Calculated properties

Compound; Functional; Remark; Formation energy referenced to gas-phase CH₄ and H₂ [eV]
CH₂CHCHCH on Hf/N-terminated HfN(100); RPBE//rev-vdW-DF2; the same calculation in rev-vdW-DF2 missed its lab check; 4.82